DFT results

| compound | space group | case | measured | method | remark | result |
|---|---|---|---|---|---|---|
| B1 Co4 Ge1 | Pnma, no. 62 | (103)-oriented surface | - | r2SCAN | - | surface energy γ 1.92 J/m2 |
| Ge1 Nd1 Pb1 | Cmcm, no. 63 | (131)-oriented surface | - | r2SCAN | perhaps lowered by a distortion | surface energy γ 0.67 J/m2 |
| Bi2 Ni1 Pb1 | Pnma, no. 62 | (101)-oriented surface, without spin polarization | - | PBEsol | - | work function 3.79 eV |
| dibarium trisilicate (Ba₂Si₃O₈) | P2₁/c, no. 14 | - | - | r2SCAN | - | magnetization M 0.00 μ_B/atom |
| Be1 Cu8 Lu7 Pt16 | P4/mmm, no. 123 | - | - | r2SCAN | - | mean atomic volume 15.7 Å³ per atom |
| Co3 Cu8 Ni1 | P3m1, no. 156 | (0001)-oriented surface, slab: large | - | RPBE | - | H adsorption energy (RPBE) -0.17 eV; S adsorption energy (RPBE) -1.09 eV; ΔE_H* − ΔE_S* (RPBE) 0.92 eV |
| V2O5 | C2/m | (001) surface | V2O5 (Pmmn): electron affinity = 6.46 eV | HSE06, as a correction to r²SCAN+rVV10 | - | ionization energy I from DFT-HSE06 10.56 eV; EA (HSE06) 8.58 eV |
| antiperovskite Sr₃SbN | Pm3̄m, no. 221 | - | - | r²SCAN+rVV10 | - | bulk elastic modulus 52 GPa |
| B1 Mo1 Nb3 S4 | I4/mcm, no. 140 | - | - | r2SCAN | - | magnetization M 0.00 μ_B/atom |
| Cl4 Mg1 Na2 | Fd3̄m, no. 227 | - | - | HSE06 | - | computed smallest direct gap 6.51 eV |
| C2 Ti1 V1 | R3̄m, no. 166 | (101̄4)-oriented surface | - | r²SCAN+rVV10 | - | work function 4.17 eV |
| Bi1 C1 La3 | Pnma, no. 62 | (101)-oriented surface | - | r2SCAN | - | work function 2.83 eV |
| O5 Sb1 V1 | P1̄, no. 2 | - | - | r2SCAN | - | mean atomic volume 14.3 Å³ per atom |
| Co12 Fe7 Si5 | C2/m, no. 12 | - | - | r2SCAN | - | bulk elastic modulus 217 GPa |
| Ca2CuMoO6 | P21/c | - | - | r²SCAN+U | - | largest local moment 0.67 μB; μ_0M_s 0.00 T; E(lowest non-FM order) − E(FM) -8 meV per magnetic atom |
| Al2 Co3 Ir3 | P4/mmm, no. 123 | (110)-oriented surface | - | r2SCAN | - | work function 4.96 eV |